Task: estimate the r2SCAN result for Al2Cu5Ba (Immm).
Answer: Ba 5d partial density of states at the Fermi level per eV per Ba atom 0.78, Cu 3d partial density of states at the Fermi level per eV per Cu atom 0.10 and Al 3p partial density of states at the Fermi level per eV per Al atom 0.77

Task: estimate the HSE06 result for C12H18Cl2N2PdS (P-1).
Answer: theoretical smallest valence-to-conduction band separation at the same k-point 3.61 eV and theoretical Eg^SOC 3.49 eV

Task: estimate the r2SCAN result for GaPt2Sc6 (Immm).
Answer: Fermi-level density of states g(EF) in the presence of SOC 0.71 per eV per atom

Task: estimate the r2SCAN result for TaCrBa2S6 (R-3m).
Answer: per-atom electron population of the occupied Ba(5p) states 6.0, centre of gravity of the occupied Ba 5p states with respect to the top of the valence band -12.77 eV, per-atom electron population of the occupied Cr(3d) states 4.7, centre of gravity of the occupied Cr 3d states with respect to the top of the valence band -2.50 eV, per-atom electron population of the occupied Ta(5d) states 3.6 and per-atom electron population of the occupied S(3p) states 4.9

Task: estimate the r2SCAN shifted to the HSE06 gap result for RuSr2KO5 (Immm).
Answer: a-axis refractive index at 589 nm 2.51, refractive index at 589 nm for light polarized along b 2.21 and c-axis refractive index at 589 nm 2.29

Q: What does r2SCAN give for Na3Rb2IO6 (C2/m)?
A: The EFG tensor eigenvalue Vzz for Rb is 10.6 ×10²¹ V/m², the asymmetry parameter of the electric field gradient at Rb is 0.82, the size of the Rb NMR quadrupolar coupling CQ is 34.2 MHz, the maximum rubidium nuclear quadrupole resonance (NQR) frequency is 18.9 MHz, the EFG tensor eigenvalue Vzz for I is -3.57 ×10²¹ V/m² and the asymmetry parameter of the electric field gradient at I is 0.19.

Task: estimate the r2SCAN result for BaW2O9Te (Pnma).
Answer: theoretical minimum direct band gap with spin-orbit coupling 3.30 eV

Task: estimate the r2SCAN result for Cd2OS (Cm).
Answer: electron effective mass 0.12 m₀

Task: estimate the r2SCAN result for Ta4Li2O11 (R-3c).
Answer: ab-plane hole mass 2.4 m₀ and c-axis hole mass mh,c 5.4 m₀

Task: estimate the r2SCAN result for IrHfSi (Pnma).
Answer: average volume per atom 16 A^3/atom

Task: estimate the r2SCAN result for In4La3Sr (P4/mmm).
Answer: Sr 4d partial density of states at the Fermi level per eV per Sr atom 0.42, La 5d partial density of states at the Fermi level per eV per La atom 0.93, La 4f partial density of states at the Fermi level per eV per La atom 0.072, In 5s partial density of states at the Fermi level per eV per In atom 0.021 and In 5p partial density of states at the Fermi level per eV per In atom 0.34

Q: What does r2SCAN give for Na3InP2O8 (P2_1/c)?
A: The theoretical bandgap energy is 4.4 eV.

Q: What does r2SCAN+rVV10 give for YLaCs2Se4 (P2/m)?
A: The average QTAIM atomic volume of Cs is 38.0 Å³, the average QTAIM atomic volume of La is 22.2 Å³, the average QTAIM atomic volume of Y is 15.8 Å³ and the average QTAIM atomic volume of Se is 39.2 Å³.

Task: estimate the r2SCAN+rVV10 result for Mg7SBr12 (R-3).
Answer: per-atom electron population of the occupied S(3p) states 5.5, centre of gravity of the occupied S 3p states with respect to the top of the valence band -1.48 eV, per-atom electron population of the occupied Br(4p) states 5.7 and centre of gravity of the occupied Br 4p states with respect to the top of the valence band -1.64 eV

Q: What does r2SCAN give for BiPd6Sb2 (P-62m)?
A: The mean Bader charge on palladium atoms is -0.23 e, the mean Bader charge on bismuth atoms is 0.45 e and the mean Bader charge on antimony atoms is 0.47 e.

Task: estimate the r2SCAN result for HgAg2GeO4 (Fmm2).
Answer: mean Bader charge on silver atoms 0.64 e, mean Bader charge on mercury atoms 1.01 e, mean Bader charge on germanium atoms 2.41 e and mean Bader charge on oxygen atoms -1.17 e

Task: estimate the r2SCAN result for SrLiN (P4_2/mmc).
Answer: EFG tensor eigenvalue Vzz for Li -0.77 ×10²¹ V/m², asymmetry parameter of the electric field gradient at Li 0.06, size of the Li NMR quadrupolar coupling CQ 0.740 MHz, maximum lithium nuclear quadrupole resonance (NQR) frequency 0.370 MHz, EFG tensor eigenvalue Vzz for Sr -7.06 ×10²¹ V/m² and asymmetry parameter of the electric field gradient at Sr 0.00

Task: estimate the r2SCAN result for K3NaO(NO2)2 (Immm).
Answer: per-atom electron population of the occupied K(3p) states 6.0, centre of gravity of the occupied K 3p states with respect to the top of the valence band -13.81 eV, per-atom electron population of the occupied N(2p) states 2.5, centre of gravity of the occupied N 2p states with respect to the top of the valence band -8.26 eV, per-atom electron population of the occupied O(2p) states 4.4 and centre of gravity of the occupied O 2p states with respect to the top of the valence band -4.23 eV

Q: What does r2SCAN give for AlInZnS4 (I-4)?
A: The electron mass m* in the basal (ab) plane is 0.26 m₀ and the electron effective mass along c is 0.37 m₀.

Task: estimate the r2SCAN result for Mo3ZrB2C2 (Amm2).
Answer: EFG tensor eigenvalue Vzz for Zr 8.26 ×10²¹ V/m², asymmetry parameter of the electric field gradient at Zr 0.01, size of the Zr NMR quadrupolar coupling CQ 35.1 MHz and maximum zirconium nuclear quadrupole resonance (NQR) frequency 10.5 MHz

Task: estimate the r2SCAN+U shifted to the HSE06 gap result for CaTiSnP3O12 (R3c).
Answer: real part of the refractive index at 589 nm with the electric field perpendicular to c 1.67 and c-axis refractive index at 589 nm 1.71

Q: What does r2SCAN give for Rb2NaPbF6 (I4/m)?
A: The DOS effective mass md* of the conduction band is 2.4 m₀, the Nc at 300 K is 9.5e+19 per cm³, the effective mass (holes) is 7.4 m₀, the m*_DOS,h is 6.8 m₀, the valence band effective density of states Nv at 300 K is 4.4e+20 per cm³ and the E(VB) − E(VB−1) in the spin channel of the valence-band maximum is 2.92 eV.

Task: estimate the r2SCAN result for Bi2La2O7 (Fd-3m).
Answer: average QTAIM atomic volume of La 19.0 Å³, average QTAIM atomic volume of Bi 15.7 Å³ and average QTAIM atomic volume of O 15.0 Å³

Q: What does r2SCAN give for δ-yttrium dihydride (Fm-3m)?
A: The mean Bader charge on yttrium atoms is 1.74 e and the mean Bader charge on hydrogen atoms is -0.87 e.